{"compound": "LuAlO3", "space_group": "Cm", "method": "PBE", "mean distance between the Lu site and its first-shell neighbors [Å]": 2.269}